Computed values

NbPt3 [Pmmn], (100) surface, 6.8 Å film by DFT-r2SCAN -> E_surf 1.91 J/m2
LaAgZn2(001) slab [No. 62], 5.1 Å film by DFT-HSE06 (remark: doubtful: it includes the strain energy of another functional's geometry) -> E_surf 0.94 J/m2
AgBiF4(110) slab [No. 109], 10.8 Å film by DFT (LDA) (remark: doubtful: it includes the strain energy of another functional's geometry) -> E_surf 0.41 J/m2
Pt2In3(0001) slab [No. 164], 16.6 Å film by PET-OMAD-S (machine-learned potential) -> E_surf 1.00 J/m2
paramontroseite VO2(100) slab, 9.3 Å film by SevenNet-0 (machine-learned potential) -> E_surf 0.55 J/m2
NiAu5Cu6 [Cmmm], (010) surface, 11.7 Å film by DFT-r2SCAN -> E_surf 1.27 J/m2
CaMoO4(110) slab [No. 141], 5.2 Å film by DFT-PBEsol -> E_surf 0.49 J/m2
Au3Cu7 [C2/m], (100) surface, 19.9 Å film by DFT-HSE06 (remark: doubtful: it includes the strain energy of another functional's geometry) -> E_surf 1.25 J/m2
Sr2ZnPAs(100) slab [No. 11], 7.0 Å film by HISS (remark: doubtful: it includes the strain energy of another functional's geometry) -> E_surf 0.38 J/m2
AgAuSn(110) slab [No. 216], 9.0 Å film by DFT-HSE06 (remark: doubtful: it includes the strain energy of another functional's geometry) -> E_surf 0.66 J/m2
Ga5NP3As(11-20) slab [No. 160], 7.5 Å film by DFT-r2SCAN -> E_surf 0.59 J/m2
Ag2CuSnTe4(100) slab [No. 121], 9.2 Å film by DFT-HSE06 (remark: doubtful: it includes the strain energy of another functional's geometry) -> E_surf 0.40 J/m2